Compound, Case, Functional, Remark, Result
amorphous InGaZnO4 of low density (5.24 g/cm³), O atom (of those within 4 Å) whose 1s level changes most at an O vacancy (charge +2), r²SCAN with half a core hole, such values missed their lab check; a learned potential made the glass; some sites aren't minima in HSE06; most sites include a lasting rearrangement of the glass, "site-averaged oxygen K-edge X-ray absorption centroid shift (35 sites, each referenced to the same atom without the defect) -0.20 eV; O K-edge XAS center-of-mass shift relative to the same atom with no defect (bottom of the range over 35 sites) -0.91 eV; shift in the centre of gravity of the O K-edge absorption with respect to the same atom in the absence of the defect, maximum across 35 sites 0.38 eV; 1σ spread in the O K-edge centroid shift across 35 sites 0.29 eV; shift in the centre of gravity of the O K-edge absorption with respect to the same atom in the absence of the defect, mean across the 3 sites with 1 Ga and 2 Zn bonded neighbours -0.15 eV; shift in the centre of gravity of the O K-edge absorption with respect to the same atom in the absence of the defect, mean across the 3 sites with 2 In and 1 Ga bonded neighbours -0.17 eV"
a-InGaO (In:Ga = 1:2), hydroxyl's O at interstitial H (charge +1), r²SCAN with half a core hole, such values missed their lab check; a learned potential made the glass; some sites aren't minima in HSE06; some sites include a lasting rearrangement of the glass, "site-averaged oxygen K-edge X-ray absorption centroid shift (32 sites, each referenced to the same atom without the defect) 1.38 eV; O K-edge XAS center-of-mass shift relative to the same atom with no defect (bottom of the range over 32 sites) 0.86 eV; shift in the centre of gravity of the O K-edge absorption with respect to the same atom in the absence of the defect, maximum across 32 sites 1.86 eV; 1σ spread in the O K-edge centroid shift across 32 sites 0.25 eV; mean change in the first moment of the O K-edge absorption spectrum of each atom on introducing the defect, over the 7 O atoms bonded to 2 Ga 1.34 eV; shift in the centre of gravity of the O K-edge absorption with respect to the same atom in the absence of the defect, mean across the 7 sites with 2 In and 1 Ga bonded neighbours 1.36 eV"